Fe2Rh3Pt4 (C2/m) / r²SCAN / ωp: 2.36 eV / √⟨v_F²⟩: 1.81 ×10⁵ m/s / figure of merit ρ0λ: 18.0 ×10⁻¹⁶ Ω m² / min. plasma freq.: 2.29 eV / largest principal plasma frequency: 2.50 eV / resistivity–mean free path product along the best axis: 16.5 ×10⁻¹⁶ Ω m²
Cr₄ScTa (F-43m) / r²SCAN / ħω_p (intraband, unscreened): 3.93 eV / lowest plasmon excitation energy: 10.32 eV / localized surface plasmon resonance quality factor −ε1/ε2 at 633 nm: 0.26 / solar absorptance at zero transmittance: 36 % / luminous transmittance of a 10 nm thick film: 11 % / mean imaginary part of the interband dielectric function from 800 to 2500 nm: 44
O₁₂Ti₄Y₃ (Pnma) / r²SCAN+U / electron density-of-states effective mass: 3.8 m₀ / conduction-band effective DOS at 300 K: 1.9e+20 cm⁻³ / splitting between the lowest CB and the next like-spin CB: 0.00 eV / hole effective mass mh*: 48 m₀ / mh* (DOS): 17 m₀ / hole effective density of states (Nv) at 300 K: 1.7e+21 cm⁻³
Ca₃Mg₂Zn₇ (R-3m) / r²SCAN / mean Bader charge on calcium atoms: 1.31 e / mean Bader charge on magnesium atoms: 1.36 e / mean Bader charge on zinc atoms: -0.95 e
Pd₄ScSn (C2/m) / r²SCAN / principal component of the electric field gradient at the scandium site: -0.34 ×10²¹ V/m² / EFG asymmetry (Sc): 0.38 / modulus of the scandium nuclear quadrupole coupling e²Qq/h: 1.79 MHz / highest Sc NQR frequency: 0.378 MHz / principal component of the electric field gradient at the tin site: 4.66 ×10²¹ V/m² / EFG asymmetry (Sn): 0.48
iron(II) titanate (FeTiO₃) (Cc) / r²SCAN+U / B/G: 2.47 / P-wave velocity VP: 7.61 km/s / shear sound velocity: 3.90 km/s / mean sound velocity vm: 4.37 km/s / ΘD: 593 K / κL,min: 1.8 W m-1 K-1
BiSe₄Sr₆ (Cmcm) / r²SCAN+rVV10 / total magnetic moment per atom: 0.09 μ_B/atom
Au₄GaZn₂ (Cmcm) / r²SCAN / 4p-projected electron count per Ga site in the occupied bands: 2.5 / occupied Ga 4p band centre relative to EF: -4.06 eV
LaSr₄Te₈Y₃ (R-3m) / r²SCAN+rVV10 / ωp: 3.62 eV / √⟨v_F²⟩: 6.11 ×10⁵ m/s / figure of merit ρ0λ: 23.9 ×10⁻¹⁶ Ω m² / min. plasma freq.: 3.02 eV / largest principal plasma frequency: 3.89 eV / resistivity–mean free path product along the best axis: 21.0 ×10⁻¹⁶ Ω m²
Sr3Ag2I8 (C2/m) / r²SCAN+rVV10 / principal component of the electric field gradient at the silver site: 12.4 ×10²¹ V/m² / EFG asymmetry (Ag): 0.03
Bi₂LiMnO₆ (R3) / r²SCAN+U / average volume per atom: 11.9 Å³ per atom
Y2Pa2Se7 (Imm2) / r²SCAN / E_hull: 37 meV atom⁻¹ / cohesive energy of the solid: 5.37 eV atom⁻¹ / ρ_calc: 7.33 g/cc / energy of formation including the spin-orbit interaction: -1.856 eV atom⁻¹